| Formula | Symmetry | experimental value | Method | Result |
|---|---|---|---|---|
| Pb2CuTeO6 | No. 87 | - | r2SCAN+rVV10 | net magnetization 0.1 Bohr magnetons per atom |
| Sc2ZrHfO7 | Cmc21 | - | PBE | hole conductivity effective mass (directional harmonic mean) 1.536 mₑ |
| TaW | Cmmm | - | PET-OMat-S (machine-learned potential) | K$_{0}$ 236 GPa |
| LuAlO$_{3}$ | P6$_{3}$/mmc | - | PBEsol | calculated band gap 3.4 eV |
| SiO2 | P6222 | - | PBEsol | energy relative to the Ima2 phase 2.63 meV per atom |
| α-Sn | Fd$\bar{3}$m | C11 = 69 GPa (gray tin, 300 K), C12 = 29 GPa (diamond), C44 = 36.2 GPa (semiconducting form); Sn (β (tetragonal), I41/amd): shear modulus = 20.6 GPa, Young's modulus = 44 GPa | PBE | density of states N(E) averaged over approximately E$_{F}$ ± 0.2 eV 0.089 states/eV per atom; shear modulus (VRH average) 20.33 GPa; E$_{VRH}$ 51.24 GPa; elastic stiffness constant C$_{11}$ 54.65 GPa; elastic stiffness constant C$_{12}$ 26.15 GPa; elastic stiffness constant C$_{44}$ 25.79 GPa |
| Zr$_{3}$CN$_{2}$ | Immm | - | revPBE | density of states N(E) averaged over approximately E$_{F}$ ± 0.2 eV 0.289 states/eV per atom |
| ordered W$_{0.375}$Mo$_{0.625}$N | Pm | - | AM05 | density of states N(E) averaged over approximately E$_{F}$ ± 0.4 eV 0.381 states/eV per atom |